[PBEsol on HSE06 geometries] monoclinic hafnium oxide, N–Sr defect pair (N_{O}–Sr_{Hf}), charge +2, spin 1/2, on the O site with 3 Hf at a mean 2.08 Å, about C1 symmetry, nucleus: O with 4 Hf at 2.09 to 2.28 Å, 2.43 Å from the atom with the most spin: Fermi contact hyperfine coupling a_iso of ¹⁷O = -11.4 MHz, anisotropic part b of the ¹⁷O hyperfine interaction (A∥ = a_iso + 2b) = -3.77 MHz, nuclear quadrupole coupling constant of ¹⁷O = -0.90 MHz, N↑ − N↓ in the atom's Voronoi cell = 0.022 electrons